compound, functional, mean atomic volume [Å³/atom]
Fe2P-type Pd₂Ge, GGA-PBE, 15.4